At the r2SCAN+rVV10 level, Al$_{5}$Ga$_{4}$Sb$_{9}$ (No. 5) shows a bulk modulus of 57 GPa. At the PBEsol level, CrV$_{3}$Ti$_{2}$B$_{2}$C$_{4}$ (No. 38) shows a bulk modulus of 289 GPa. At the r²SCAN level, Ga$_{4}$ZrTm (No. 12) shows a bulk modulus of 102 GPa. According to r²SCAN, Ti3Ga2N2 (P63/mmc) has a bulk modulus of 159 GPa. According to r2SCAN+rVV10, Ba2PF (R-3m) has a bulk modulus of 34 GPa. According to r2SCAN+rVV10, Cd$_{3}$Pd$_{2}$ (No. 71) has a bulk modulus of 115 GPa. According to r²SCAN, Ta2GaC MAX phase (P63/mmc) has a bulk modulus of 211 GPa. According to r2SCAN+U, Cu$_{2}$BaO$_{4}$ (No. 127) has a bulk modulus of 62 GPa. At the r²SCAN level, Y2C electride (R-3m) shows a bulk modulus of 65 GPa. At the r2SCAN+D4 level, Nb$_{5}$Sb$_{9}$Se$_{20}$ (No. 1) shows a bulk modulus of 29 GPa. According to r2SCAN+U+rVV10, Fe2Cr3O12 (P-1) has a bulk modulus of 48 GPa. At the r²SCAN level, Ca$_{12}$Te$_{4}$O$_{25}$ (No. 1) shows a bulk modulus of 106 GPa. According to r²SCAN, Al$_{3}$BePaC$_{4}$ (No. 8) has a bulk modulus of 171 GPa. At the r2SCAN+rVV10 level, Sc$_{4}$Sb$_{3}$Te (No. 65) shows a bulk modulus of 72 GPa. According to r2SCAN+U+rVV10, Mn$_{4}$Co$_{3}$O$_{14}$ (No. 146) has a bulk modulus of 80 GPa. According to r²SCAN, Fe3Pt2Ga (Immm) has a bulk modulus of 182 GPa. At the r2SCAN+U level, CuNiVO4 (P-1) shows a bulk modulus of 46 GPa. At the r2SCAN+U level, Al$_{4}$Ce$_{4}$Ca$_{4}$Ge$_{3}$SiO$_{24}$ (No. 146) shows a bulk modulus of 207 GPa. According to r²SCAN, ZnMgS$_{2}$ (No. 33) has a bulk modulus of 68 GPa. At the r2SCAN+rVV10 level, BaSb$_{2}$P$_{4}$O$_{16}$ (No. 148) shows a bulk modulus of 57 GPa. According to r2SCAN+D4, Hf$_{3}$Lu$_{2}$S$_{9}$ (No. 12) has a bulk modulus of 38 GPa. At the r²SCAN level, cubic LiTb4Ni (No. 216) shows a bulk modulus of 44 GPa. According to r²SCAN, Ag5Al6O12 (P-62m) has a bulk modulus of 156 GPa. According to r2SCAN+rVV10, Hg5Se4S (R3m) has a bulk modulus of 55 GPa.